HSE06 ΔSCF on r2SCAN+rVV10 geometries gives an O atom (in C2H7HfO3; bonded to H and Hf; accepting an H bond from O) of the adsorbed product of the step O-Hf(OMe)3* + H2O → O-Hf(OH)(OMe)2* + MeOH (earlier: Hf(OMe)4 monomer binds at O-H and loses OMe as MeOH) on hydroxylated α-cristobalite SiO<sub>2</sub>(101) (single silanols, 4.9 OH/nm²) (areal coverage of 0.61 per square nanometer) (remark: its lab check passed, but had no case like this; the product may have lower forms) an O 1s binding energy (referenced to the vacuum level of the adsorbate-free surface, calibrated to one measured line) of 537.67 eV and an O 1s core-level shift with respect to the substrate line of -0.28 eV.
PBEsol ΔSCF on r2SCAN+rVV10 geometries predicts that a surface O atom (bonded to 2 Hf, and to Hf of the adsorbate; level with the adsorbate-free surface's top heavy atom) beside the adsorbed product of the step HfCl4 → HfCl3* + Cl* on bare monoclinic-phase HfO<sub>2</sub> (-111) substrate (areal coverage of 0.76 per square nanometer) (remark: its lab check passed, but had no case like this; the product may have lower forms) has an O 1s binding energy (referenced to the vacuum level of the adsorbate-free surface, calibrated to one measured line) of 535.59 eV and an O 1s core-level shift with respect to the substrate line of -0.06 eV.